* Bi7 Si1 in Pm-3m, #221: RPBE D(E) averaged from about 0.4 eV below to about 0.4 eV above E_F 0.569 states/eV per atom
* Hf4TiCrC2N4 in Amm2: GGA-PBEsol (remark: doubtful) net spin moment 0.2 μB/atom
* Ni2 Pt1(001) surface in P2/m, #10, 12.5 Å thick film: vdW-DF-cx workfunction 5.4 eV
* ScNbS2Se2 in C2/m, sheet, 1 layer: vdW-DF-C09 D(E) averaged from about 0.2 eV below to about 0.2 eV above E_F 0.171 states/eV per atom
* Fe6 Ge2 Li1 Si2 in R3m, #160: PW91 (remark: doubtful: it includes the strain energy of another functional's geometry) ΔE_mix vs. R-3m LiFe6Ge4 and R-3m LiFe6Si4 9.719 meV atom⁻¹
* Mo1 S2 Te2 Ti1 in P3m1, #156, substitutional Bi on the Ti site (Bi_Ti), 1-in-4 replacement: PET-OMAD-S (machine-learned potential) (remark: doubtful: it includes the strain energy of another functional's geometry) substitution energy E_sub 3.6 eV
* In1 N3 Sc1 Y1(010) surface in Imm2, #44, 9.4 Å thick film: GGA-PBEsol surface energy 1.0 J/m²
* Al1 Ga6 In1 Sb8 in F-43m, #216: GGA-PBE average volume per atom 31 Å³/atom
* Al2 P1 Sb1(11-20) surface in P3m1, #156, 8.2 Å thick film: LAK (remark: doubtful: it includes the strain energy of another functional's geometry) surface energy 0.6 J/m²
* N2 O1 Si2, slab model of the (110) surface, around 9 angstroms thick, outermost nitrogen swapped out for antimony: GGA-PBEsol average nearest-neighbor distance ⟨d_NN⟩ 1.752 angstrom, thickness t measured between outermost atomic centres 9.993 angstrom, distance from a substituted site to the nearest host atom in the film 2.547 angstrom
* Ag2 Se1(001) surface in P2_12_12_1, #19, 7.7 Å thick film: PET-MAD-S 1.6 (machine-learned potential) surface energy 0.3 J/m²
* Ca1 Cl2(111) surface in Fm-3m, #225, 11.5 Å thick film: HSE06@PBE E_vac − E_CBM 1.8 eV